{"formula": "MeSH adsorbed on bare Cu2O(111)", "case": "adsorbed as the whole molecule, 0.81 per square nanometre", "xc": "r²SCAN+rVV10", "surface preparation energy (distortion to the adsorption geometry) [eV]": 0.37, "ΔE_def of the adsorbate [eV]": 0.02, "interaction energy of the deformed adsorbate and surface [eV]": -1.95, "Ec^nl contribution to E_ads [eV]": -0.25, "adsorption-induced change in zero-point energy [eV]": 0.06, "maximum harmonic frequency of the adsorbate [1/cm]": 3155}